First-principles data

Compound & Method & Remark & Reaction energy with each species adsorbed separately [eV] \\
\hline
the reaction SiH2OC(CH3)(CHC(CH3)(O))* → SiHOC(CH3)(CHC(CH3)(O))* + H* on Mo(111) & RPBE//rev-vdW-DF2 & not checked against measurements & -0.24 \\
elementary step RuH(PF2)(PF3)2* + * → Ru(PF2)(PF3)2* + H* on Ru(0001) & rev-vdW-DF2 & this method puts whole depositions too far uphill & 0.04 \\